Task: estimate the PBEsol+DMFT result for NbZn<sub>2</sub>Ga (space group P4/mmm, tetragonal).
Answer: largest persistent d-electron local moment in the paramagnet 0.063 Bohr magnetons and maximum short-time (τ = 0) d-shell moment 1.726 Bohr magnetons